Simulation summary

| compound | symmetry | functional | calculated electronic band gap [eV] |
|---|---|---|---|
| tetragonal ZrTiPd | No. 123 | HSE06 hybrid DFT | 0.00 |
| Ba2Nb2O7 | C2/m | r²SCAN+rVV10 | 4.67 |